DFT results

rhombohedral Ni3PtO6 (space group #146), +3% isotropic strain within the (0001) plane | r2SCAN+rVV10 | volume: 10 Å³ per atom
orthorhombic LaGeN2F (space group #63) | DD-RSH-CAM | calculated smallest direct gap: 3.351 eV
monoclinic CdMnSr2O2Se2 (space group #8), in the unit cell of Sr2MnZnO2Se2 | HSEsol | magnetic moment: 0.0 μB per atom
ScGa4N5 (space group I-4m2) | MACE-MPA-0 (machine-learned potential) | volume: 12 Å³ per atom
trigonal RuW3N4 (space group #156) | vdW-DF2 | calculated band gap: 0.0 eV
trigonal NbTaCSe2 (space group #156) | r2SCAN+D3(BJ) | formation energy: -0.9 eV per atom
cubic InAuIrHf (space group #216) | AM05 | calculated band gap: 0.0 eV
monoclinic SOCl2 (space group #11) | r2SCAN+D3(BJ) (remark: doubtful) | lattice constant b: 10.29 Å | lattice constant c: 4.383 Å
tetragonal Mo3TaW2 (space group #99) | PET-OMat-S (machine-learned potential) | elastic constant C44: 98.50 GPa | Poisson's ratio (Hill average): 0.310 | longitudinal speed of sound in a polycrystal: 5.338 km/s | transverse speed of sound in a polycrystal: 2.800 km/s | elastic Debye temperature: 368.0 K
tetragonal WBaS4 (space group #88) | AM05 | calculated band gap: 1.5 eV
rhombohedral InScN2 (space group #166), +0.8% isotropic strain within the (0001) plane | PET-OMAD-S (machine-learned potential) | volume: 12 Å³ per atom
orthorhombic LiH2I (space group #59) | HSE06+D3 | volume: 20 Å³ per atom
tetragonal SnFe6Ge (space group #123) | DFT-PBEsol | magnetic moment: 1.6 μB per atom
trigonal Al4In2P5As (space group #156) | SevenNet-0 (machine-learned potential) | volume: 23 Å³ per atom
tetragonal VTi4C4 (space group #87) | DFT-HSE06 (remark: without LO-TO splitting) | highest zone-center phonon: 759 cm⁻¹
cubic CH4 (space group #217) | HSE06+D3 | density: 0.568 g/cm³ | mean distance to the nearest neighbour: 1.089 Å | mean distance from the C site to its 4 nearest neighbours: 1.089 Å